Calculated properties

| Formula | Symmetry | Case | Method | Remark | Surface energy [J/m2] | experimental value |
|---|---|---|---|---|---|---|
| Zn₅S₄Te | I4̄m2, #119 | (100) slab, 5.9 Å thin film | DFT (PBEsol) | doubtful: the cells may differ in a second way, such as a distortion that only some of them made, so their differences needn't come from the stated change | 0.48 | - |
| In2GaPAs2 | P3m1 | (11-20) surface, 6.3 Å film | PET-OMat-S (machine-learned potential) | - | 0.47 | - |
| Cu3SbSe4 | I-42m | (100) surface, 5.6 Å film | WC | doubtful: it includes the strain energy of another functional's geometry | 0.58 | - |
| Ta₂O₅ | Pmmn, #59 | (010) slab, 13.0 Å thin film | DFT (PBEsol) | - | 0.77 | - |
| SbTe | P3̄m1, #164 | (101̄0) slab, 5.0 Å thin film | PET-OMat-S (machine-learned potential) | - | 0.24 | - |
| β-Co | - | (110) slab, 11.0 Å thin film | MEAM (force field) | - | 2.25 | Co (Fm-3m): mean surface energy = 2.282 J/m² (high temperature, near melting point) |
| Cd₃SSeTe | Imm2, #44 | (100) slab, 6.6 Å thin film | r2SCAN meta-GGA | doubtful: it includes the strain energy of another functional's geometry | 0.36 | - |
| monoclinic NaOH | - | (010) slab, 8.4 Å thin film | PBE+D3 | doubtful: it includes the strain energy of another functional's geometry | 0.69 | - |
| CoNiGeSi | P2₁, #4 | (100) slab, 9.0 Å thin film | PW91 | doubtful: it includes the strain energy of another functional's geometry | 0.72 | - |
| ScVSi₄ | F222, #22 | (110) slab, 8.4 Å thin film | MACE-MPA-0 (machine-learned potential) | - | 1.71 | - |
| In₃GaN₄ | Cm, #8 | (010) slab, 3.4 Å thin film | optB88-vdW | doubtful: it includes the strain energy of another functional's geometry | 1.35 | - |
| HfTi₃ | P4/mmm, #123 | (110) slab, 10.6 Å thin film | DFT (PBEsol) | doubtful: it includes the strain energy of another functional's geometry | 1.71 | - |
| Cs₂TeCl₆ | Fm3̄m, #225 | (111) slab, 17.4 Å thin film | DFT (PBE) | doubtful: it includes the strain energy of another functional's geometry | 0.01 | - |
| ZnSiP₂ | P3m1, #156 | (112̄0) slab, 5.6 Å thin film | DFT (PBE) | doubtful: it includes the strain energy of another functional's geometry | 0.54 | - |
| AuCuSn₂ | P312, #149 | (112̄0) slab, 11.0 Å thin film | r²SCAN+D3(BJ)-ATM+SOC | doubtful: it includes the strain energy of another functional's geometry | 0.90 | - |
| ZrTaC2 | P4/mmm | (110) surface, 9.2 Å film | PET-OMAD-S (machine-learned potential) | - | 1.69 | - |